Computed values

When Sr2LaFeO6 in Fm-3m is calculated with r2SCAN (remark: not the ground state; doubtful), the hole effective mass (harmonic mean over directions) is 1.790 m_e.